Zr8Sn15TcO47F (0 1 1) surface (space group P1, no. 1) / DFT (r2SCAN) / specific surface energy: 1.18 J/m^2
MnCo2B (1 0 1) surface (space group Pnma, no. 62) / DFT (r2SCAN) / specific surface energy: 2.68 J/m^2
ScTi3C4 (01-15) surface (space group R-3m, no. 166) / DFT (r2SCAN) / specific surface energy: 2.12 J/m^2
Sr3CuO2(O2)2 (1 0 0) surface (space group P21/c, no. 14) / r²SCAN+U+rVV10 / specific surface energy: 0.61 J/m^2
B6O3N4 (space group P31m), (10-17) surface / DFT (r2SCAN) / specific surface energy: 2.08 J/m^2
ErZrNi (0 1 0) surface (space group Pnma, no. 62), no spin / r²SCAN+rVV10 / specific surface energy: 1.79 J/m^2
Pt2PdSi (1 0 1) surface (space group Pnma, no. 62) / DFT (r2SCAN) / specific surface energy: 1.58 J/m^2
ZrV17B36 (0001) surface (space group P6/mmm, no. 191) / DFT (r2SCAN) / specific surface energy: 3.06 J/m^2
Cu2Al (space group Cmcm), (010) surface / DFT (r2SCAN) / specific surface energy: 1.25 J/m^2
gamma-TiCu (1 1 0) surface (space group P4/nmm, no. 129) / DFT (r2SCAN) / specific surface energy: 2.01 J/m^2
Ba23ZnSb8(BO3)8 (10-13) surface (space group P3m1, no. 156) / DFT (r2SCAN) (remark: may be polar) / specific surface energy: 0.64 J/m^2
CaAcGe3 (1 7 0) surface (space group Cmcm, no. 63) / DFT (r2SCAN) / specific surface energy: 0.67 J/m^2
Al7Ge6Si3Te8 (0001) surface (space group R3m, no. 160) / optB86b-vdW / specific surface energy: 0.15 J/m^2
CaUSb2 (10-17) surface (space group R-3m, no. 166) / DFT (r2SCAN) / specific surface energy: 0.71 J/m^2
Sc2W5B7 (space group Cmcm), (041) surface / DFT (r2SCAN) / specific surface energy: 3.27 J/m^2
Ni3B (2 1 0) surface (space group Pnma, no. 62), no spin / r²SCAN+rVV10 / specific surface energy: 3.18 J/m^2
V4Mo3Tc (space group R-3m), (10-10) surface / DFT (r2SCAN) / specific surface energy: 3.22 J/m^2
Sc3Zr4Ir4Cu3Sn3Sb4 (1 1 0) surface (space group C2, no. 5) / DFT (r2SCAN) (remark: may be polar) / specific surface energy: 1.72 J/m^2
LiGdHg7Zn7Se8S8 (3 1 -1) surface (space group Cm, no. 8) / r²SCAN+rVV10 / specific surface energy: 0.47 J/m^2
B2AsP (space group P-4m2), (100) surface / DFT (r2SCAN) / specific surface energy: 1.79 J/m^2
Ni3CuN (space group Pm-3m), (210) surface / DFT (r2SCAN) / specific surface energy: 2.03 J/m^2
NaAlSe2 (0 0 1) surface (space group Cc, no. 9) / DFT (r2SCAN) / specific surface energy: 0.27 J/m^2
pyrochlore Cd2Ta2O7 (1 1 1) surface / DFT (r2SCAN) (remark: may be polar) / specific surface energy: 2.01 J/m^2
BaNi3O7 (space group R-3), (11-20) surface, no spin / r²SCAN+U / specific surface energy: 1.45 J/m^2